Computed values

With PET-OMAD-S (machine-learned potential), we obtain for Sr2CuGe (#38) a lowest optical-branch frequency at the BZ center (negative for an imaginary mode) of 61.73 1/cm.
Calculations on In2AlBAs4 (#38) (+1.5% biaxial strain parallel to (001)) with N12 yield an energy relative to the unstrained structure of 3.091 meV per atom and a direction-averaged in-plane stress σip (positive for tension) of 1.515 GPa.
With DFT (r2SCAN), we obtain for Hf2Nb2CN2 (#44) a ΔEf of -1.19 eV/atom.
Calculations on GeSn2 (#156) with SevenNet-0 (machine-learned potential) yield a lowest optical-branch frequency at the BZ center (negative for an imaginary mode) of 20.17 1/cm.
Calculations on MgZn2O3 (#139) (+2.25% biaxial strain parallel to (001)) with DFT (r2SCAN) yield a lattice parameter a of 3.076 Å, a unit cell dimension c of 12.48 Å, a ρ_calc of 5.709 g cm⁻³, a mean nearest-neighbor separation of 2.076 Å, a shortest bond length from Zn to its first coordination sphere of 2.082 Å and a distance from zinc to the furthest atom in its first coordination sphere of 2.175 Å.
Calculations on LuAl2Si2 (#164) (+0.8% biaxial strain parallel to (0001)) with DFT (r2SCAN) yield a lowest optical-branch frequency at the BZ center (negative for an imaginary mode) of 150.0 1/cm.
Calculations on Sn2Ge4SiC (#42) with WC yield a V/N of 21.8 Å3/atom.
Calculations on KNa2BiBr6 (#146) (-0.8% biaxial strain parallel to (0001)) with HISS yield a V/N of 34.0 Å3/atom.
Calculations on Y3PdAg2 (#123) (under an applied pressure of 0.5 GPa) with PET-MAD-S 1.6 (machine-learned potential) yield a lowest optical-branch frequency at the BZ center (negative for an imaginary mode) of 56.21 1/cm.
Calculations on WHfSi2 (P21/m) with DFT-PBEsol yield a density of states N(E) averaged over approximately EF ± 0.2 eV of 0.329 states/eV per atom, a Voigt–Reuss–Hill shear modulus of 105.8 GPa, a Hill-averaged Young's modulus of 268.3 GPa, an isotropic Poisson ratio (VRH) of 0.268, a longitudinal sound velocity vl (polycrystalline) of 5.431 km/s and an aggregate shear-wave velocity VS of 3.056 km/s.
Calculations on InAl2As2Sb (#156) with DFT (r2SCAN) yield an orientationally averaged effective hole mass (harmonic average) of 0.184 m_e.
With DFT (LDA), we obtain for CaMgIn (#129) (under an applied pressure of 3 GPa) a density of states N(E) averaged over approximately EF ± 0.2 eV of 0.402 states/eV per atom.
With DFT-PBEsol, we obtain for AgAuC2N2S2 (#31) an effective mass of electrons of 0.84 m_e.
With HISS, we obtain for Sr2TiZrO6 (#12) a bulk elastic modulus of 186 GPa.
With r2SCAN+D3(BJ), we obtain for Zr3S4Te2 (P3m1) (-3% biaxial strain in the (0001) plane) a V/N of 24.2 Å3/atom.
Calculations on AgAl7 (#123) with hybrid DFT (HSE06) yield a V/N of 16.5 Å3/atom.
With DFT (LDA), we obtain for chalcopyrite ZnGeSb2 (+1.5% biaxial strain parallel to (001)) (remark: without LO-TO splitting) a highest Γ-point phonon frequency of 225 1/cm.
With DFT-PBEsol, we obtain for BaPdZnAs2 (#119) a theoretical Eg of 0.00 eV.
With DFT (LDA), we obtain for B2 PdAl (#221) a density of states N(E) averaged over approximately EF ± 0.2 eV of 0.311 states/eV per atom and an avg. Fermi velocity vF of 9.972 10⁵ m/s.
With DFT (r2SCAN), we obtain for CaGe2Br6 (R-3m) (remark: doubtful: it includes the strain energy of another functional's geometry) a ΔEf of -1.25 eV/atom.
Calculations on GaAlS2Se (#8) (+0.5% biaxial strain parallel to (100)) with HSE12 yield a theoretical Eg of 3.31 eV.
Calculations on LaPt3Cu2 (#191) with MACE-MPA-0 (machine-learned potential) yield a c44 of 50.80 GPa, an isotropic Poisson ratio (VRH) of 0.318, a longitudinal sound velocity vl (polycrystalline) of 4.165 km/s, an aggregate shear-wave velocity VS of 2.150 km/s and a Debye temperature from elastic wave velocities of 275.1 K.
With DFT-PBEsol, we obtain for ordered ScGa0.5Al0.5 (#51) a density of states N(E) averaged over approximately EF ± 0.2 eV of 0.432 states/eV per atom, a Voigt–Reuss–Hill shear modulus of 40.50 GPa, a Hill-averaged Young's modulus of 104.3 GPa, an isotropic Poisson ratio (VRH) of 0.288, a longitudinal sound velocity vl (polycrystalline) of 5.686 km/s and an aggregate shear-wave velocity VS of 3.104 km/s.
With DFT (r2SCAN), we obtain for Ti2CuAl3 (#166) (+2.25% equibiaxial strain in (11-20), other strain components zero) a net spin moment of 0.31 μB per atom.